Simulation summary

At the DD-RSH-CAM level, orthorhombic ScAlTiO5 (space group Cmc21) shows a calculated widest gap near the Fermi level of 6.781 eV and a calculated gap between filled and empty levels of 6.781 eV.

At the DFT-r2SCAN level, triclinic Mg4ZnSTe4 (space group P1) shows a median energy of the optical transitions of 5.615 eV.

At the r2SCAN+SOC level, Zr-site Bi in monoclinic Zr4Nb2C3N3 (space group C2/m) (1 of 12 replaced) shows a density of states within about 0.4 eV of the Fermi level of 0.265 states/eV per atom.

At the DFT-r2SCAN level, hexagonal Ag5Al (10-10) (space group P-62m) (12.8-Å-thick slab) shows a work function of 4.20 eV.

At the DFT-PBEsol level, tetragonal V5B2C (space group I4/mcm) shows a density of states within about 0.4 eV of the Fermi level of 0.496 states/eV per atom, a shear modulus (Hill average) of 207.3 GPa, a Young's modulus (Hill average) of 498.3 GPa, an elastic constant C11 of 603.4 GPa, an elastic constant C12 of 95.56 GPa and an elastic constant C13 of 159.8 GPa.

According to r2SCAN+D3(BJ), neutral Ru on the In site in tetragonal RuIn2 (space group P4/mmm) (cell size N_atoms = 24) has a density of states within about 0.4 eV of the Fermi level of 0.577 states/eV per atom.

At the DFT-r2SCAN level, monoclinic PtNiAl3 (space group P21/m) shows a lattice constant a of 5.052 Å, a lattice constant b of 4.116 Å, a lattice constant c of 7.106 Å, a density of 7.523 g/cm³, a mean distance to the nearest neighbour of 2.443 Å and a β of the conventional cell of 90.08 °.

At the WC level, the (100) surface of LaAuGaAl2 (space group Imm2) (6.5 Å film) shows a work function of 3.63 eV.